Sn_5 on Mo(110)-(2×1)-O (0.5 ML, threefold hollow sites) (most stable structure located, not reacted with the substrate) was studied in PBEsol (remark: the same calculation in r2SCAN+rVV10 missed its lab check; a larger cell may hold a lower, longer shape; a cluster changed between flat and heaped in this method), where its binding energy per atom against isolated adatoms (positive if bound) equals -0.02 eV, its energy to detach one atom as an isolated adatom equals 0.29 eV and its energy to split into adsorbed clusters of 3 and 2 atoms equals -0.13 eV. Within TASK, a Si vacancy with added 3 H near the interface of SiO2 on the polar faces of 4H-SiC (in the 4H-SiC, 0.7 Å away from interface 1 with SiO2, Si face (0001)) (remark: one site in one model; shallow levels aren't counted) is found to have a stable charge with the Fermi level at the VBM of 4H-SiC of 0.00 e and a stable charge with the Fermi level at the CBM of 4H-SiC of -1 e. Within B2GP-PLYP-D3(BJ)//ωB97X-D3(BJ), the gas-phase dissociative ionization e⁻ + Hf(NMe2)3(OMe) → Hf(NMe2)2(OMe) + NMe2⁺ (rearranged) + 2 e⁻ (remark: not checked against measurements) is found to have a thermochemical threshold energy at 0 K of 9.88 eV. Within ωB97M-V/SMD//B3LYP-D4, the oxidation of the Ge–Ge bond in the Ge model cluster Ge(GeH3)(OH)2-GeH3 by aqueous H2SO5 (stepwise oxidation mechanism, with 3 additional explicit waters, etchant as a preformed complex at 1 M) (remark: this method missed its lab check) is found to have an electronic energy of the reactant complex relative to the separated reactants of -61.7 kJ/mol, an electronic energy of the intermediate relative to the separated reactants (adduct) of -23.1 kJ/mol and an electronic energy of the product complex relative to the separated reactants of -452.6 kJ/mol. Within r2SCAN with HSE06 band edges, Rh on Zn's site in Zn4SeS3 (space group P-43m) (an ordered alloy, with the pure elements as reservoirs) (remark: not checked against measurements) is found to have a formation energy with Fermi level in mid gap of 2.52 eV and a most stable charge with Fermi level in mid gap of 0.00 e. the bilayer with PtSe2 below and ZrSSe above, AbC CaB stacking, ZrSSe layered Se-Zr-S from the bottom (anion positions in capital letters, lowest plane first, strained to remove the lattice mismatch) was studied in LDA (remark: not checked against measurements; rough, as the gap is nearly or fully closed), where its energy relative to AbC AbC stacking equals 118.54 meV per unit cell, its interlayer spacing between the facing atomic planes equals 3.540 Å and its electrostatic potential step (vacuum above minus below) equals -124.1 mV. The band of the umbrella of CH3 bonded to two Al (one mode per cell) at the reacting site after the step O-SiMe3* + Al2Me6 → O-Al2Me5* + SiMe4 (earlier: SiMe3(NMe2) binds at O-H and loses NMe2 as HNMe2) on α-cristobalite SiO2(101) with 4.9 single silanols per nm² (1.6 nm² cell) was studied in PBEsol (remark: not checked against measurements; the product may have lower forms; rough, from few k-points), where its infrared intensity (per cell, summed over both in-plane directions) equals 52 km/mol. As on Ga's site near the interface of Al2O3 on As-terminated GaAs(001) (5.2 Å into the GaAs from interface 2, the lower As-terminated (001) face of GaAs against Al2O3, at a site bonded to 4 As) was studied in HSE06 (remark: one site in one model; this method missed its lab check), where its vertical level above valence band of GaAs (charge +1 to 0) equals 0.78 eV, its relaxation energy after the vertical transition (charge +1 to 0) equals 0.15 eV, its vertical level above valence band of GaAs (charge 0 to +1) equals 0.48 eV, its relaxation energy after the vertical transition (charge 0 to +1) equals 0.15 eV and its mass-weighted displacement ΔQ between the charge states (+1/0) equals 2.5 amu^½ Å.